Computed values

rev-vdW-DF2//r2SCAN+rVV10 gives the reaction [C5H7O2]* + Mo(NMe2)4 → NMe2* + [C5H7O2]Mo(NMe2)3* (Mo(NMe2)4 = tetrakis(dimethylamido)molybdenum) at a full inhibitor layer of acetylacetone (enol) (bound by Hacac + OH* → C5H7O2* + H2O; 3.6 per nm²), less one molecule per cell, on OH-terminated amorphous Al2O3 (7.2 OH nm⁻²) (supercell area of 1.11 nm²) (remark: not checked against measurements; a higher saddle may lie on the way; an unconfirmed saddle; one patch of a glass that a learned potential made; the slab has a lower form) a transition-state energy relative to the separated reactants of 2.03 eV and a transition-state energy relative to the adsorbed state of 2.65 eV.

r2SCAN+rVV10 gives the point defect K(Mo) in 2H-MoS2 (remark: this charge state isn't settled) a potassium Bader net charge at a total defect charge of -1 of 0.64 e.